DFT results

compound  symmetry  case  theory  remark  result
Sc2ZnGa  -  (110) film, about 9 Å thick, with Al for the outermost Ga  GGA-PBEsol  -  electronic DOS in a window of about ±0.2 eV centered on the Fermi energy 0.984 states/eV per atom
Rh$_4$RuHf$_5$  -  slab cut parallel to the (110) plane, about 9 Å thick  SOGGA  -  electronic DOS in a window of about ±0.2 eV centered on the Fermi energy 0.588 states/eV per atom
monoclinic IrK$_2$O$_4$  C2/m, #12  -  r2SCAN+D3(BJ)  -  electronic DOS in a window of about ±0.2 eV centered on the Fermi energy 0.414 states/eV per atom; spin polarization near the Fermi level 98.92 %; maximum local spin moment 0.410 μB
(10$\bar{1}$0) hexagonal Pd$_6$Ca$_2$As$_3$ surface  P$\bar{6}$2m, #189  18.9 Å film  r²SCAN  -  electronic DOS in a window of about ±0.2 eV centered on the Fermi energy 0.306 states/eV per atom
HfNbMnCo  F-43m  (110) surface, 6.5 Å film  optB88-vdW  -  electronic DOS in a window of about ±0.2 eV centered on the Fermi energy 1.139 states/eV per atom; spin polarization near the Fermi level -22.54 %; maximum local spin moment 2.404 μB
Zn$_5$Cu$_4$Pd  -  slab cut parallel to the (110) plane, about 8 Å thick  GGA-PBEsol  doubtful  electronic DOS in a window of about ±0.2 eV centered on the Fermi energy 0.412 states/eV per atom
InCuTiMg  -  slab cut parallel to the (110) plane, about 11 Å thick, with Ga for the outermost In  GGA-PBEsol  -  electronic DOS in a window of about ±0.2 eV centered on the Fermi energy 0.771 states/eV per atom; spin polarization near the Fermi level 8.23 %; maximum local spin moment 0.525 μB
tetragonal Zn$_4$Pt$_5$Zr  P4/mmm, #123  -  GGA-PBEsol  -  electronic DOS in a window of about ±0.2 eV centered on the Fermi energy 0.350 states/eV per atom; G$_{VRH}$ 76.75 GPa; Hill-averaged Young's modulus 204.0 GPa; C$_{11}$ 308.8 GPa; C$_{12}$ 122.1 GPa; C$_{13}$ 169.0 GPa
IrO2  P42/mnm  -  GGA-PBEsol  -  electronic DOS in a window of about ±0.2 eV centered on the Fermi energy 0.472 states/eV per atom
(10$\bar{1}$0) hexagonal CoZrC surface  P$\bar{6}$2m, #189  15.4 Å film  r2SCAN+rVV10  -  electronic DOS in a window of about ±0.2 eV centered on the Fermi energy 0.237 states/eV per atom; spin polarization near the Fermi level -10.39 %; maximum local spin moment 1.587 μB
Sc6CN2  -  (100) film, about 14 Å thick (on the ordered crystal's own axes), with Ga for the outermost Sc  TM  -  electronic DOS in a window of about ±0.2 eV centered on the Fermi energy 0.409 states/eV per atom
(0 1 0) orthorhombic Ir$_5$Mn surface  Cmmm, #65  5.7 Å film  r²SCAN  -  electronic DOS in a window of about ±0.2 eV centered on the Fermi energy 0.984 states/eV per atom; spin polarization near the Fermi level 20.77 %; maximum local spin moment 3.176 μB